At the r2SCAN meta-GGA level, an O atom (bonded to 3 In and 1 Zn at 1.94 to 2.25 Å) in amorphous InGaZnO4 (defect-free, quenched sample 3) (remark: such values missed their lab check; a learned potential made the glass) shows a ¹⁷O C_Q of -1.61 MHz and a ηQ of 0.85.